{"compound": "Au1 Zn1", "space_group": "P-3m1, trigonal", "system": "superlattice with a 3 + 3 repeat", "method": "r²SCAN-L", "D(E) averaged from about 0.4 eV below to about 0.4 eV above EF [states/eV per atom]": 0.304}
{"compound": "Ge1 Ir1 Te4", "space_group": "P-1, triclinic", "method": "HSE", "D(E) averaged from about 0.4 eV below to about 0.4 eV above EF [states/eV per atom]": 0.358}
{"compound": "Ag1 Ga5 S8", "space_group": "F-43m, cubic", "system": "using the Sc5AgS8 cell parameters", "method": "LDA", "D(E) averaged from about 0.4 eV below to about 0.4 eV above EF [states/eV per atom]": 0.263}
{"compound": "AuAsS", "space_group": "Pnma", "system": "on the lattice of CuAsS", "method": "r²SCAN+D4", "D(E) averaged from about 0.4 eV below to about 0.4 eV above EF [states/eV per atom]": 0.172}
{"compound": "Al6 As1 N4 P1", "space_group": "P3m1, trigonal", "system": "using the Ga6N4PAs cell parameters", "method": "HSE", "D(E) averaged from about 0.4 eV below to about 0.4 eV above EF [states/eV per atom]": 0.041}
{"compound": "Cd1 Mg1 Sc8 Zr2", "space_group": "I4/mmm, tetragonal", "system": "under biaxial strain of -0.8% in the (110) plane", "method": "GGA-PBEsol", "D(E) averaged from about 0.4 eV below to about 0.4 eV above EF [states/eV per atom]": 1.386, "ΔE vs. the undeformed cell [meV atom⁻¹]": 1.191, "average in-plane normal stress (+ tensile, − compressive) [GPa]": -1.065}
{"compound": "VCr2W3Pt6", "space_group": "C2/m", "method": "GGA-PBEsol", "D(E) averaged from about 0.4 eV below to about 0.4 eV above EF [states/eV per atom]": 0.827, "spin polarization near the Fermi level [%]": 18.31, "Hill-averaged shear modulus GH [GPa]": 155.4, "aggregate Young's modulus Y (VRH) [GPa]": 392.3, "largest normal-mode wavenumber at the simulation cell's Brillouin-zone center [cm⁻¹]": 254.5, "maximum site-projected spin moment [Bohr magnetons]": 1.844}
{"compound": "C4 Fe3 La2 Mo1", "space_group": "C222, orthorhombic", "method": "GGA-PBEsol", "D(E) averaged from about 0.4 eV below to about 0.4 eV above EF [states/eV per atom]": 0.787, "Hill-averaged shear modulus GH [GPa]": 49.32, "aggregate Young's modulus Y (VRH) [GPa]": 131.6, "largest normal-mode wavenumber at the simulation cell's Brillouin-zone center [cm⁻¹]": 638.0, "E_mix (ref. LaFe2C2 and LaMo2C2, both I4/mmm) [meV atom⁻¹]": 67.27, "Hill-averaged Poisson ratio": 0.334}
{"compound": "Sr2Zn3NiSi4N2", "space_group": "C222", "method": "r²SCAN", "D(E) averaged from about 0.4 eV below to about 0.4 eV above EF [states/eV per atom]": 0.225, "largest normal-mode wavenumber at the simulation cell's Brillouin-zone center [cm⁻¹]": 979.1, "E_mix (ref. SrNi2Si2N and SrZn2Si2N, both I4/mmm) [meV atom⁻¹]": -13.09}
{"compound": "Cs2 H9 Rb1 Zn3", "space_group": "R-3m, rhombohedral", "method": "LDA", "D(E) averaged from about 0.4 eV below to about 0.4 eV above EF [states/eV per atom]": 0.071}
{"compound": "FeRh3Al2", "space_group": "P4/mmm", "method": "PBEsol+SOC", "D(E) averaged from about 0.4 eV below to about 0.4 eV above EF [states/eV per atom]": 0.525, "maximum site-projected spin moment [Bohr magnetons]": 3.148, "maximum absolute local orbital moment [Bohr magnetons]": 0.050}
{"compound": "MnFe5", "space_group": "P2/m", "method": "HSE", "D(E) averaged from about 0.4 eV below to about 0.4 eV above EF [states/eV per atom]": 0.410, "spin polarization near the Fermi level [%]": -42.68, "maximum site-projected spin moment [Bohr magnetons]": 3.937}
{"compound": "Ti8PbGe3", "space_group": "Imm2", "method": "GGA-PBEsol", "D(E) averaged from about 0.4 eV below to about 0.4 eV above EF [states/eV per atom]": 0.849}
{"compound": "Ag1 Cu1 V10", "space_group": "C2/m, monoclinic", "method": "LDA", "D(E) averaged from about 0.4 eV below to about 0.4 eV above EF [states/eV per atom]": 1.119}
{"compound": "Al8 Ca3 La1", "space_group": "P3m1, trigonal", "method": "r²SCAN-L", "D(E) averaged from about 0.4 eV below to about 0.4 eV above EF [states/eV per atom]": 0.515}
{"compound": "antiperovskite Mn3ZnN", "space_group": "Pm-3m", "expt.": "ordered moment = 1 μB (cubic, for Mn, 4.2 K, Mn II site)", "method": "vdW-DF-C09", "D(E) averaged from about 0.4 eV below to about 0.4 eV above EF [states/eV per atom]": 1.021, "spin polarization near the Fermi level [%]": -16.30, "maximum site-projected spin moment [Bohr magnetons]": 2.709}
{"compound": "B2 RuGa", "method": "LDA", "D(E) averaged from about 0.4 eV below to about 0.4 eV above EF [states/eV per atom]": 0.810}
{"compound": "C1 Ge1 Pb2", "space_group": "P3m1, trigonal", "method": "HSE", "D(E) averaged from about 0.4 eV below to about 0.4 eV above EF [states/eV per atom]": 0.190}
{"compound": "Bi2 Ga3 In1 P2", "space_group": "Amm2, orthorhombic", "method": "GGA-PBEsol", "D(E) averaged from about 0.4 eV below to about 0.4 eV above EF [states/eV per atom]": 0.143}
{"compound": "C4 Ca3 Fe4 La1", "space_group": "I4mm, tetragonal", "system": "under biaxial strain of -0.5% in the (100) plane", "method": "GGA-PBEsol", "D(E) averaged from about 0.4 eV below to about 0.4 eV above EF [states/eV per atom]": 0.777, "ΔE vs. the undeformed cell [meV atom⁻¹]": 0.475, "average in-plane normal stress (+ tensile, − compressive) [GPa]": -0.869}
{"compound": "C4 Si2 Ti3 V3", "space_group": "P3m1, trigonal", "method": "rSCAN", "D(E) averaged from about 0.4 eV below to about 0.4 eV above EF [states/eV per atom]": 0.393}
{"compound": "C3 Nb1 Ta1 Ti1", "space_group": "Imm2, orthorhombic", "method": "LDA", "D(E) averaged from about 0.4 eV below to about 0.4 eV above EF [states/eV per atom]": 0.324}
{"compound": "Al2 Ni1 Rh3", "space_group": "P4/mmm, tetragonal", "method": "GGA-PBEsol", "D(E) averaged from about 0.4 eV below to about 0.4 eV above EF [states/eV per atom]": 0.821, "spin polarization near the Fermi level [%]": -44.60, "largest normal-mode wavenumber at the simulation cell's Brillouin-zone center [cm⁻¹]": 370.9, "maximum site-projected spin moment [Bohr magnetons]": 0.893}
{"compound": "ZrAu4", "space_group": "I4/m", "method": "GGA-PBEsol", "D(E) averaged from about 0.4 eV below to about 0.4 eV above EF [states/eV per atom]": 0.425, "largest normal-mode wavenumber at the simulation cell's Brillouin-zone center [cm⁻¹]": 187.7}
{"compound": "AlB2-type ScZn2", "method": "GGA-PBEsol", "D(E) averaged from about 0.4 eV below to about 0.4 eV above EF [states/eV per atom]": 0.686, "Hill-averaged shear modulus GH [GPa]": 56.99, "aggregate Young's modulus Y (VRH) [GPa]": 140.3, "c11 [GPa]": 193.7, "c12 [GPa]": 49.45, "c13 [GPa]": 52.53}
{"compound": "WTiSe3Te", "space_group": "P3m1", "system": "-4.5% biaxial strain in the (0001) plane", "method": "optB88-vdW", "D(E) averaged from about 0.4 eV below to about 0.4 eV above EF [states/eV per atom]": 0.452}
{"compound": "Co5 Ta3", "space_group": "Cmmm, orthorhombic", "method": "HSE", "D(E) averaged from about 0.4 eV below to about 0.4 eV above EF [states/eV per atom]": 0.437, "largest normal-mode wavenumber at the simulation cell's Brillouin-zone center [cm⁻¹]": 259.5}
{"compound": "Hf1 P2 Sc1 Ti2", "space_group": "P4mm, tetragonal", "method": "vdW-DF", "D(E) averaged from about 0.4 eV below to about 0.4 eV above EF [states/eV per atom]": 0.605}
{"compound": "MgScNi4", "space_group": "F-43m", "method": "OFR2", "D(E) averaged from about 0.4 eV below to about 0.4 eV above EF [states/eV per atom]": 0.838}
{"compound": "Hf1 Mo4 Se10", "space_group": "P-3m1, trigonal", "method": "optB86b-vdW", "D(E) averaged from about 0.4 eV below to about 0.4 eV above EF [states/eV per atom]": 0.582}
{"compound": "Pt4AlGa3Ge4", "space_group": "P-43m", "method": "AM05", "D(E) averaged from about 0.4 eV below to about 0.4 eV above EF [states/eV per atom]": 0.346, "E_mix (ref. PtGaGe and PtAlGe, both F-43m) [meV atom⁻¹]": -0.665}
{"compound": "Sc2Mn2RuSn", "space_group": "C2/m", "method": "rMS-RPBEl", "D(E) averaged from about 0.4 eV below to about 0.4 eV above EF [states/eV per atom]": 0.751, "spin polarization near the Fermi level [%]": -34.17, "maximum site-projected spin moment [Bohr magnetons]": 3.570}